{"formula": "orthorhombic YAgSnSe3", "sg": "Cmcm, #63", "xc": "DFT-r2SCAN", "splitting of the top two valence bands [eV]": 0.00}
{"formula": "monoclinic Rb4Hf3S14", "sg": "C2/c, #15", "xc": "r2SCAN+rVV10", "splitting of the top two valence bands [eV]": 0.08}
{"formula": "monoclinic Cs2H2Po", "sg": "C2/c, #15", "xc": "r2SCAN+rVV10", "splitting of the top two valence bands [eV]": 0.00}
{"formula": "trigonal Ba3OS2", "sg": "P-3m1, #164", "xc": "r2SCAN+rVV10", "splitting of the top two valence bands [eV]": 0.00}
{"formula": "β-OsP4", "sg": "P-1", "xc": "DFT-r2SCAN", "splitting of the top two valence bands [eV]": 0.23}
{"formula": "rhombohedral Li3Tb3ZrS8", "sg": "R-3m, #166", "xc": "DFT-r2SCAN", "splitting of the top two valence bands [eV]": 0.05}
{"formula": "orthorhombic ordered KI0.5Br0.5", "sg": "Pmmn, #59", "xc": "r2SCAN+rVV10", "splitting of the top two valence bands [eV]": 0.06}
{"formula": "Cu4TiS4", "sg": "I-42m", "xc": "DFT-r2SCAN", "splitting of the top two valence bands [eV]": 0.00}
{"formula": "C8H4B2S6", "sg": "P21/c", "xc": "r2SCAN+rVV10", "splitting of the top two valence bands [eV]": 0.07}
{"formula": "trigonal ordered Cs0.5Rb0.5TlTe", "sg": "P-3m1, #164", "xc": "r2SCAN+rVV10", "splitting of the top two valence bands [eV]": 0.00}
{"formula": "Rb2HPO3", "sg": "Pnma", "xc": "DFT-r2SCAN", "splitting of the top two valence bands [eV]": 0.00}
{"formula": "triclinic C16H16N4O3", "sg": "P-1, #2", "xc": "r2SCAN+rVV10", "splitting of the top two valence bands [eV]": 0.12}
{"formula": "Sr2Al6O11", "sg": "Pnnm", "xc": "DFT-r2SCAN", "splitting of the top two valence bands [eV]": 0.00}
{"formula": "TlRe6Se8Cl3", "sg": "P-1", "xc": "DFT-r2SCAN", "splitting of the top two valence bands [eV]": 0.01}
{"formula": "cubic ordered CsSr0.5Ca0.5I3", "sg": "Fm-3m, #225", "xc": "r2SCAN+rVV10", "splitting of the top two valence bands [eV]": 0.00}
{"formula": "orthorhombic NaPtAlO4", "sg": "Imma, #74", "xc": "DFT-r2SCAN", "splitting of the top two valence bands [eV]": 0.02}
{"formula": "orthorhombic CsNaPtAs2", "sg": "Cmcm, #63", "xc": "r2SCAN+rVV10", "splitting of the top two valence bands [eV]": 1.15}
{"formula": "monoclinic C8H5F", "sg": "P21, #4", "xc": "r2SCAN+rVV10", "splitting of the top two valence bands [eV]": 0.00}
{"formula": "orthorhombic CaAg2GeS4", "sg": "I222, #23", "xc": "DFT-r2SCAN", "splitting of the top two valence bands [eV]": 1.86}
{"formula": "orthorhombic KTl4I5", "sg": "Immm, #71", "xc": "r2SCAN+rVV10", "splitting of the top two valence bands [eV]": 0.16}
{"formula": "orthorhombic Y3InTe6", "sg": "Cmc21, #36", "xc": "r2SCAN+rVV10", "splitting of the top two valence bands [eV]": 0.21}
{"formula": "rhombohedral CaGa2P2", "sg": "R-3m, #166", "xc": "DFT-r2SCAN", "splitting of the top two valence bands [eV]": 1.50}
{"formula": "orthorhombic CsTlPdCl4", "sg": "Pmmm, #47", "xc": "r2SCAN+rVV10", "splitting of the top two valence bands [eV]": 0.11}
{"formula": "KCu2TaS4", "sg": "Ama2", "xc": "DFT-r2SCAN", "splitting of the top two valence bands [eV]": 0.00}